Computed values

Zn₃Pb₂SiCl₁₈, free-standing 2D crystal / DFT-PBEsol / ionization energy 7.66 eV
HgReO₃ in #221 / SevenNet-0 (machine-learned potential) / C11 182.1 GPa / C12 195.8 GPa / C44 36.85 GPa
Al3P2As in Imm2, (100) surface, 3.9 Å film / PBE+D3 / ionization energy 5.89 eV
LiBiCl₄ in #12, free-standing 2D crystal, 1-layer / PBE+D3 / electron affinity χ 4.55 eV
W₂MoReS₈ in #25 / DFT (LDA) / N(E) within ~0.4 eV of EF 0.256 states/eV per atom
Ag₂ReTcO₈ in #82 / DFT-r2SCAN / unit cell dimension a 5.329 Å / lattice constant c 11.59 Å
Hf4CP4 in I4/mmm, (100) surface, 9.1 Å film / DFT-PBEsol / surface energy per unit area 0.89 J/m²
ordered Au₂As₂.₅P₀.₅ in #8 / PET-OMat-S (machine-learned potential) / bulk modulus B0 64 GPa
ordered W₀.₅Mo₀.₅SSe in #6, free-standing 2D crystal, 1-layer / DFT-PBE / effective mass of electrons 0.40 m0
beta-Zn₂V₂O₇(110) surface in #12, thickness t = 15.1 Å / DFT-PBEsol / mean NN distance 1.769 Å / geometric slab thickness excluding atomic radii 14.36 Å / smallest interatomic separation 1.697 Å
ordered Ta₀.₅Nb₀.₅STe in #187, neutral Nbᵢ, 24-atom supercell, elemental reference states / DFT-PBE (remark: doubtful: it includes the strain energy of another functional's geometry) / ΔEf 0.01 eV
ScHO₂ in #36 / PET-MAD-S 1.6+D3(BJ) (machine-learned potential) / average volume per atom 10.4 Å³ per atom
ordered In₀.₂₅Ga₀.₇₅S in #156, Cd_In, site fraction 1/4 / rev-vdW-DF2 (remark: doubtful: it includes the strain energy of another functional's geometry) / ΔE_sub 1.09 eV
Nb, (001) film, about 10 Å thick, with Ti for the outermost Nb / DFT-PBEsol / mean NN distance 2.764 Å / thickness excluding van der Waals radii 7.828 Å / nearest-neighbor distance between a substituted site and the rest of the film 2.737 Å
CrBr3 in R-3, sheet, 2 layers / vdW-DF2 / magnetization M 0.75 μ_B/atom
ScNbB₂ in #31, neutral V_B (site 2 of 2), 32-atom supercell, elemental reference states / DFT-PBE / ΔEf 2.81 eV